* a single Cu adatom on Al(111) with Si in a quarter of its top layer: DFT-PBEsol (remark: the same calculation in r2SCAN+rVV10 missed its lab check on metal adatoms; the adatom is metastable, as it's lower once it enters or rearranges the surface; it's partly embedded in the top layer; the added element's arrangement is assumed) adsorption energy from the free atom (negative if bound) -3.537 eV